Hf2MoC3 [P-3m1] | GGA-PBEsol | computed E_g 0.00 eV
KAlSi [P-6m2] | DFT-LDA (remark: doubtful: it includes the strain energy of another functional's geometry) | formation energy from the elements -0.05 eV/atom
Ti2InC MAX phase, -0.75% uniaxial strain parallel to [0001] | r²SCAN | near-Fermi-level density of states (DOS, window half-width ≈ 0.2 eV) 0.291 states/eV per atom | total energy per atom referenced to zero strain 0.676 meV atom⁻¹ | σ (uniaxial, tension positive) -1.902 GPa
Li2CdSnSe2Te2 [C2], at the lattice parameters of Li2CdGeSe2Te2 | r²SCAN (remark: without LO-TO splitting) | highest phonon wavenumber at q = 0 (without LO–TO splitting) 397 cm-1
AlCu3 [Pmmm] | r²SCAN | crystallographic density D_x 7.439 g/cm³ | mean NN distance 2.525 angstrom | a-axis lattice constant 2.760 angstrom | unit-cell edge length b 3.310 angstrom | c-axis length 5.319 angstrom | mean distance d_avg of the 12 nearest atoms from the Al site 2.600 angstrom
A-type gadolinium(III) oxide, -3.6% equibiaxial strain in (10-10) | GGA-PBEsol | wavenumber of the lowest-lying optical phonon at the Brillouin zone centre (negative if imaginary) 109.7 cm-1
MnRuPtAl [F-43m] | PET-OMat-S (machine-learned potential) | volume per atom 14.0 A^3/atom
HfNbAg [P4/nmm] | r²SCAN | intrinsic resistivity at 300 K 26.1 micro-ohm cm
InBiS2 [C2/m] | HSE | volume per atom 25.8 A^3/atom
Ba3Lu4O9 [R32] | r2SCAN+D3(BJ) | formation energy from the elements -3.53 eV/atom
Al2NP [P3m1], +0.8% equibiaxial strain in (11-20) | r²SCAN (remark: without LO-TO splitting) | highest phonon wavenumber at q = 0 (without LO–TO splitting) 652 cm-1
CaZnGe [P63/mmc] | HSEsol | computed E_g 0.00 eV
CaIn2Si2 [C2/m] | HSE | volume per atom 24.4 A^3/atom
V2Al [Cmcm], P = 3 GPa | HSE | near-Fermi-level density of states (DOS, window half-width ≈ 0.2 eV) 0.544 states/eV per atom
HfTiS4 [P-3m1] | DD-RSH-CAM | computed E_g 1.23 eV
Rb2MoOBr5 [I4mm] | DFT-LDA (remark: doubtful: the gap is so narrow that the bands may be inverted) | electron effective mass 1.34 mₑ